Calculated properties

formula & symmetry & case & theory & remark & result & experiment \\
\hline
ZrHf₂SSe₅ & Cm & +1% biaxial strain in the (001) plane & HSE06+D3 & - & atomic volume 25.6 Å³ per atom & - \\
rock-salt cadmium selenide & - & +1% biaxial strain in the (001) plane & DFT-HSE06 & doubtful & theoretical min. direct gap 1.677 eV & unstrained CdSe (hexagonal, P63mc): band gap 1.74 eV \\
Cu₃AuO₂ & P2 & - & MACE-MPA-0 (machine-learned potential) & - & atomic volume 14.2 Å³ per atom & - \\
NiRu₂Hf₃ & P4/mmm & - & DFT-PBEsol & - & incompressibility 193 GPa & - \\
ordered Ba₀.₅Ca₀.₅C₂N₂S₂ & C2 & - & DFT-r2SCAN & - & theoretical min. direct gap 3.928 eV & - \\
ordered ReS₀.₇₅Se₁.₂₅ & P3m1 & - & rVV10 & - & single-crystal elastic constant C33 62.50 GPa; single-crystal elastic constant C44 12.53 GPa; Poisson's ratio (Voigt–Reuss–Hill average) 0.298 & - \\
Pb₂Rh & I4/mcm & on the lattice of RhSn2 & HISS & - & N(E) within ~0.2 eV of EF 0.318 states/eV per atom & - \\
In3GaAs2Sb2 & Cm & - & PET-OMat-S+D3(BJ) (machine-learned potential) & - & Voigt–Reuss–Hill shear modulus 23.60 GPa; E_VRH 60.99 GPa; Poisson's ratio (Voigt–Reuss–Hill average) 0.292; estimated Vickers hardness (empirical correlation) 3.564 GPa; isotropic aggregate VP 3.802 km s⁻¹; polycrystalline shear wave velocity 2.061 km s⁻¹ & - \\
CdGeIn₄O₈ & R3m & - & DFT (LDA) & - & formation enthalpy -1.58 eV/atom & - \\
InMn₂Hf₃ & Cmmm & on the lattice of Hf3Ti2In & DFT-HSE06 & - & N(E) within ~0.2 eV of EF 0.574 states/eV per atom; spin polarization P close to the Fermi level -16.00 %; largest atomic spin magnetic moment 4.346 μ_B & - \\
Ga₃AuMg₃Ge₂ & P6̄2m & - & r2SCAN+SOC & - & atomic volume 18.1 Å³ per atom & - \\
Cu2HgSiS4 & Pc & - & PET-OMat-S (machine-learned potential) & - & atomic volume 19.7 Å³ per atom & - \\